Task: estimate the r2SCAN result for a Ga atom (bonded to 4 O; 3.45 Å from the defect) at an O vacancy (charge +2; the missing O was bonded to 2 In and 1 Ga; nearest metals Ga at 2.1 Å, In at 2.4 Å, In at 2.8 Å, Ga at 3.5 Å and In at 3.8 Å) in amorphous InGaZnO4 (cooled at 270 K/ps) (remark: not checked against measurements; a learned potential made the glass; includes a lasting rearrangement of the glass; without the cell's charged background, about 0.2 eV higher per unit of positive charge; with the core hole its sign may differ).
Answer: initial-state Ga 1s binding-energy shift (relative to its element's mean in the defect-free film) -0.30 eV and initial-state Ga 1s binding-energy shift (relative to the same atom without the defect) -0.07 eV

Q: What does r2SCAN give for a Ga atom (bonded to 4 O; 3.41 Å from the defect) at interstitial H (charge -1; as H on metal; nearest metals Zn at 1.7 Å, Zn at 1.7 Å, Ga at 2.8 Å, Ga at 3.0 Å and Ga at 3.4 Å) in amorphous phase of In-Ga-Zn-O with 1:3:2 cation stoichiometry (remark: not checked against measurements; a learned potential made the glass; usually not the lowest form at this charge; without the cell's charged background, about 0.2 eV higher per unit of positive charge; with the core hole its sign may differ)?
A: The initial-state Ga 1s binding-energy shift (relative to its element's mean in the defect-free film) is 0.15 eV and the initial-state Ga 1s binding-energy shift (relative to the same atom without the defect) is 0.01 eV.

Task: estimate the r2SCAN result for a Ga atom (bonded to 5 O; 3.89 Å from the defect) at an O vacancy holding one H (charge +1; as H on metal; the missing O was bonded to 3 Ga; nearest metals Ga at 1.8 Å, Ga at 1.9 Å, Ga at 2.4 Å, Ga at 3.3 Å and Ga at 3.6 Å) in Ga₂O₃ in the amorphous phase (remark: not checked against measurements; a learned potential made the glass; without the cell's charged background, about 0.2 eV higher per unit of positive charge; with the core hole its sign may differ).
Answer: initial-state Ga 1s binding-energy shift (relative to its element's mean in the defect-free film) 0.02 eV and initial-state Ga 1s binding-energy shift (relative to the same atom without the defect) 0.28 eV

Q: What does r2SCAN give for a Ga atom (bonded to 4 O; to 5 O without the defect; 3.95 Å from the defect) at an O vacancy holding one H (charge -1; as H on metal; the missing O was bonded to 2 In and 2 Ga; nearest metals Ga at 1.9 Å, Ga at 2.4 Å, In at 2.5 Å, In at 2.6 Å and In at 2.7 Å) in amorphous InGaO_x (In/Ga = 1/2) (remark: not checked against measurements; a learned potential made the glass; metals trap two of the electrons, and in HSE06 such forms are almost never as stable as charge +1; without the cell's charged background, about 0.2 eV higher per unit of positive charge; with the core hole its sign may differ)?
A: The initial-state Ga 1s binding-energy shift (relative to its element's mean in the defect-free film) is -0.01 eV and the initial-state Ga 1s binding-energy shift (relative to the same atom without the defect) is 0.46 eV.

Task: estimate the r2SCAN result for a Ga atom (bonded to 4 O; 2.49 Å from the defect) at interstitial H (charge +1; as a hydroxyl; nearest metals Zn at 2.4 Å, Ga at 2.5 Å, Zn at 2.6 Å, Zn at 2.8 Å and Zn at 2.9 Å) in amorphous phase of In-Ga-Zn-O with 1:3:6 cation stoichiometry (remark: not checked against measurements; a learned potential made the glass; without the cell's charged background, about 0.2 eV higher per unit of positive charge; with the core hole its sign may differ).
Answer: initial-state Ga 1s binding-energy shift (relative to its element's mean in the defect-free film) 0.03 eV and initial-state Ga 1s binding-energy shift (relative to the same atom without the defect) 0.34 eV

Task: estimate the r2SCAN result for a Ga atom (neighbours O at 1.75, 1.78 and 1.82 Å; nearest metal Ga at 3.01 Å; 2.43 Å from the defect) at an O vacancy (charge +2; the missing O was bonded to 2 Ga and 2 Zn; nearest metals Ga at 2.2 Å, Ga at 2.4 Å, Zn at 2.5 Å, Zn at 2.7 Å and Ga at 3.0 Å) in amorphous GaZnO_x (Ga/Zn = 5/1) (remark: not checked against measurements; a learned potential made the glass; includes a lasting rearrangement of the glass; without the cell's charged background, about 0.2 eV higher per unit of positive charge; with the core hole its sign may differ).
Answer: initial-state Ga 1s binding-energy shift (relative to its element's mean in the defect-free film) 1.27 eV and initial-state Ga 1s binding-energy shift (relative to the same atom without the defect) 0.97 eV

Q: What does r2SCAN give for a Ga atom (bonded to 4 O; 3.93 Å from the defect) at an O vacancy (charge +2; the missing O was bonded to 2 In and 1 Ga; nearest metals Ga at 2.4 Å, In at 2.6 Å, Ga at 3.2 Å, In at 3.3 Å and Zn at 3.4 Å) in amorphous phase of In-Ga-Zn-O with 3:1:2 cation stoichiometry (remark: not checked against measurements; a learned potential made the glass; without the cell's charged background, about 0.2 eV higher per unit of positive charge; with the core hole its sign may differ)?
A: The initial-state Ga 1s binding-energy shift (relative to its element's mean in the defect-free film) is -0.15 eV and the initial-state Ga 1s binding-energy shift (relative to the same atom without the defect) is 0.03 eV.

Q: What does r2SCAN give for a Ga atom (bonded to 4 O; 2.29 Å from the defect) at interstitial H (charge +1; as a hydroxyl; nearest metals Ga at 2.3 Å, Ga at 2.5 Å, Zn at 2.7 Å, Ga at 3.3 Å and In at 3.3 Å) in amorphous phase of In-Ga-Zn-O with 2:1:2 cation stoichiometry (remark: not checked against measurements; a learned potential made the glass; includes a lasting rearrangement of the glass; without the cell's charged background, about 0.2 eV higher per unit of positive charge; with the core hole its sign may differ)?
A: The initial-state Ga 1s binding-energy shift (relative to its element's mean in the defect-free film) is -0.08 eV and the initial-state Ga 1s binding-energy shift (relative to the same atom without the defect) is 0.22 eV.

Q: What does r2SCAN give for a Ga atom (bonded to 4 O; 3.62 Å from the defect) at an O vacancy (charge 0; the missing O was bonded to 1 In and 2 Ga; nearest metals In at 1.7 Å, Ga at 1.8 Å, Ga at 2.5 Å, Ga at 3.3 Å and In at 3.4 Å) in amorphous InGaO_x (In/Ga = 2/1) (remark: not checked against measurements; a learned potential made the glass; includes a lasting rearrangement of the glass; with the core hole its sign may differ)?
A: The initial-state Ga 1s binding-energy shift (relative to its element's mean in the defect-free film) is -0.10 eV and the initial-state Ga 1s binding-energy shift (relative to the same atom without the defect) is -0.18 eV.